First-principles data

Calculations on trigonal TiSn2Se5Te (#156) with rev-vdW-DF2 yield a formation energy of -0.52 eV atom⁻¹.

With rev-vdW-DF2, we obtain for rhombohedral Sn4TeS7 (#160) a formation energy of -0.19 eV atom⁻¹.

With PET-OMAD-S (machine-learned potential), we obtain for monoclinic Cd2Mg2TeSe3 (#6) a formation energy of -0.81 eV atom⁻¹.

With PET-OMat-S (machine-learned potential), we obtain for rhombohedral PtRh4 (#166) a formation energy of -0.01 eV atom⁻¹.

Calculations on orthorhombic SnCuPd2 (#59) with DFT (PBEsol) yield a formation energy of -0.43 eV atom⁻¹.

With hybrid DFT (HSE06), we obtain for rhombohedral Al4BN4As (#160) (remark: doubtful: it includes the strain energy of another functional's geometry) a formation energy of -0.87 eV atom⁻¹.

With MACE-MPA-0 (machine-learned potential), we obtain for monoclinic Mg3Hg2Se3Te2 (#8) a formation energy of -0.73 eV atom⁻¹.

Calculations on orthorhombic Al4Co4TaTi3 (#25) with DFT (r2SCAN) yield a formation energy of -0.21 eV atom⁻¹.

With SevenNet-0 (machine-learned potential), we obtain for tetragonal SrRb2F2I2 (#139) a formation energy of -2.48 eV atom⁻¹.

With PET-OMAD-S (machine-learned potential), we obtain for La2AsBi (Fd-3m) a formation energy of -1.12 eV atom⁻¹.

With hybrid DFT (HSE06), we obtain for orthorhombic PbSnAg2Te4 (#42) (remark: doubtful: it includes the strain energy of another functional's geometry) a formation energy of -0.22 eV atom⁻¹.

With SevenNet-l3i5 (machine-learned potential), we obtain for monoclinic Pb3Ca2O8 (#12) a formation energy of -1.56 eV atom⁻¹.

Calculations on cubic Ta2Bi2O7 (#227) with DFT (r2SCAN) yield a formation energy of -2.16 eV atom⁻¹.

With DFT (r2SCAN), we obtain for orthorhombic SnNiPt3Pd3 (#38) a formation energy of -0.20 eV atom⁻¹.

With DFT (PBEsol), we obtain for monoclinic In2B2PAs3 (#8) a formation energy of 0.18 eV atom⁻¹.

Calculations on trigonal AlGa2As2Sb (#156) with DFT (r2SCAN) yield a formation energy of -0.37 eV atom⁻¹.

With MACE-MPA-0 (machine-learned potential), we obtain for tetragonal RhFeZr2 (#123) a formation energy of -0.50 eV atom⁻¹.

With DFT-LDA, we obtain for monoclinic RuPbO3 (#11) a formation energy of -1.34 eV atom⁻¹.

With DFT (r2SCAN), we obtain for B6PN3Sb2 (P3m1) a formation energy of 0.27 eV atom⁻¹.

With DFT (PBEsol), we obtain for orthorhombic HgZn3Pt4Zr8 (#71) a formation energy of -0.58 eV atom⁻¹.

With DFT (PBEsol), we obtain for monoclinic Hg2Be2Se3Te (#8) a formation energy of -0.30 eV atom⁻¹.

Calculations on orthorhombic Pt3RhCoLa (#74) with DFT (r2SCAN) (remark: not the ground state) yield a formation energy of -0.62 eV atom⁻¹.

With DFT (r2SCAN), we obtain for AgIn3N2Se2 (P-4m2) a formation energy of -0.22 eV atom⁻¹.

Calculations on monoclinic ZnHgCu3 (#15) with DFT (r2SCAN) yield a formation energy of 0.07 eV atom⁻¹.

Calculations on Ta2MoO8 (Cmm2) with hybrid DFT (HSE06) (remark: doubtful: it includes the strain energy of another functional's geometry) yield a formation energy of -2.57 eV atom⁻¹.

Calculations on monoclinic GaLuO3 (#12) with WC (remark: doubtful: it includes the strain energy of another functional's geometry) yield a formation energy of -2.65 eV atom⁻¹.

With hybrid DFT (HSE06), we obtain for orthorhombic C2P2Te3 (#62) (remark: doubtful: it includes the strain energy of another functional's geometry) a formation energy of 0.93 eV atom⁻¹.

With MACE-MPA-0 (machine-learned potential), we obtain for tetragonal AgSc2 (#139) a formation energy of -0.16 eV atom⁻¹.

Calculations on orthorhombic Fe2BiLaO6 (#31) with DFT (r2SCAN) yield a formation energy of -2.10 eV atom⁻¹.

Calculations on monoclinic AuSb (#11) with BLYP (remark: doubtful: it includes the strain energy of another functional's geometry) yield a formation energy of 0.11 eV atom⁻¹.

Calculations on triclinic Pd3Mn3Fe (#1) with hybrid DFT (HSE06) (remark: doubtful: it includes the strain energy of another functional's geometry) yield a formation energy of -0.16 eV atom⁻¹.

With DFT (r2SCAN), we obtain for K2TeI2Br2 (Pmmn) a formation energy of -1.26 eV atom⁻¹.